Simulation summary

Crystal	Space group	Case	Functional	Remark	Result
YSb2O4Cl	P4/mmm	-	r2SCAN	-	hole effective mass (harmonic mean over directions) 0.797 m₀; G_Hill 46.09 GPa; Young's modulus (Voigt–Reuss–Hill average) 117.0 GPa; single-crystal elastic constant C11 195.5 GPa; single-crystal elastic constant C12 107.1 GPa
C6H10BrNPbS2	P-1	-	LDA	-	hole effective mass (harmonic mean over directions) 2.696 m₀
hafnium platinum selenide (HfPt2Se6)	C2/m	-	rev-vdW-DF2	-	hole effective mass (harmonic mean over directions) 0.570 m₀
scandium sulfide (Sc2S3)	Fddd	+2.4% biaxial strain in (001), no Poisson relaxation	PBEsol	-	hole effective mass (harmonic mean over directions) 0.419 m₀; elastic strain energy 10.01 meV per atom; mean in-plane normal stress in the tension-positive convention 3.081 GPa
C10H6Tl2F4N4	C2/m	-	HSE06+D3(BJ)	doubtful	hole effective mass (harmonic mean over directions) 2.604 m₀
Mg4SSe3	Amm2	(001) biaxial strain, ε = +3.6%	GLLB-SC	-	hole effective mass (harmonic mean over directions) 0.713 m₀
hafnium titanium tin sulfide (HfTiSnS6)	R-3	ordered R-3 structure with 100% unlike-atom pairs	rev-vdW-DF2	doubtful: the gap is so narrow that the bands may be inverted	hole effective mass (harmonic mean over directions) 0.671 m₀
Zn6S5Se	P31m	-	PBEsol	-	hole effective mass (harmonic mean over directions) 0.404 m₀
C6H11NO2	P-1	-	HSE06+D3(BJ)	doubtful	hole effective mass (harmonic mean over directions) 3.605 m₀
C16H4Cl4N4	P-1	at 6 gigapascals	r2SCAN+D3(BJ)	doubtful	hole effective mass (harmonic mean over directions) 2.282 m₀
C10H16N2O3Se4	C2/c	-	rVV10	doubtful	hole effective mass (harmonic mean over directions) 6.528 m₀
RbKAgP	P21/m	-	LDA	doubtful	hole effective mass (harmonic mean over directions) 2.164 m₀
Bi2SO5	P1	-	rMS-RPBEl	-	hole effective mass (harmonic mean over directions) 0.874 m₀
InSeO3F	P-1	-	AM05	-	hole effective mass (harmonic mean over directions) 2.632 m₀
CaCdNb4O12	C2/m	-1% uniaxial strain along [010]	r2SCAN	doubtful	hole effective mass (harmonic mean over directions) 1.925 m₀
cesium gold bromide (CsAu2Br3)	Cmcm	-	PBEsol	-	hole effective mass (harmonic mean over directions) 0.903 m₀
C10H10Br2CdN6O2	P-1	-	LDA	doubtful	hole effective mass (harmonic mean over directions) 1.183 m₀
La2OS2	P4/nmm	-	r2SCAN+D3(BJ)	-	hole effective mass (harmonic mean over directions) 1.190 m₀
copper scandium indium sulfide (Cu2ScInS4)	P2221	-	optPBE-vdW	doubtful	hole effective mass (harmonic mean over directions) 1.822 m₀
Cs4Au2PSb	Amm2	-	r2SCAN	-	hole effective mass (harmonic mean over directions) 1.021 m₀; G_Hill 5.06 GPa; Young's modulus (Voigt–Reuss–Hill average) 13.78 GPa; Poisson's ratio (Voigt–Reuss–Hill average) 0.363; vL (polycrystal) 2.023 km s⁻¹
orthorhombic PbCl2	-	strained +0.75% in shear between [010] and [100]	GLLB-SC	-	hole effective mass (harmonic mean over directions) 2.115 m₀
LiBaAgHfS4	P-42c	-	LDA	-	hole effective mass (harmonic mean over directions) 0.723 m₀
CaPdO3	P63/mmc	-	LDA	-	hole effective mass (harmonic mean over directions) 1.917 m₀
rubidium indium bismuth bromide (Rb2InBiBr6)	R3	-	SCAN	-	hole effective mass (harmonic mean over directions) 0.218 m₀